{"compound": "Cl2 Cs1 I1 Sn1", "space_group": "No. 123", "method": "optB88-vdW", "m_e* [m0]": 0.12}
{"compound": "Au1 Co1", "space_group": "No. 123", "method": "DFT-PBE", "near-Fermi-level density of states (DOS, window half-width ≈ 0.4 eV) [states/eV per atom]": 1.293, "spin polarization near the Fermi level [%]": -77.66, "G_H [GPa]": 52.98, "polycrystalline Young's modulus (Hill) [GPa]": 143.0, "largest single-site spin moment (m_max) [μ_B]": 1.807, "enthalpy of mixing ΔH_mix with respect to pure Fm-3m gold and Fm-3m cobalt [meV/atom]": 256.0}
{"compound": "B2 C3 Th3", "space_group": "No. 10", "system": "Ga on the B site, 1-in-8 replacement", "method": "DFT-PBEsol", "substitution energy [eV]": 0.92}
{"compound": "PtSe2", "system": "sheet", "method": "DFT-r2SCAN", "remark": "doubtful: the k-points may have missed a band edge, or a crossing of bands", "calculated bandgap energy [eV]": 1.66}